First-principles data

At the r2SCAN on r2SCAN+rVV10 geometries level, a surface Cu atom (bonded to 9 Cu, and to Al of the adsorbate; level with the adsorbate-free surface's top heavy atom; one of 3 alike) beside intact adsorbed Al2Cl6 on clean (111) surface of copper (coverage 1.14 per nm²) (remark: partly dissociated, with a bond stretched by over 18%; at best metastable, as a reacted form is lower) shows a Cu Bader charge (ground state) of -0.12 e, a final-state Bader charge of Cu, including the core-hole charge of 0.39 e and a CLS_max − CLS_min for Cu 2p3/2 over like atoms (initial state) of 0.13 eV.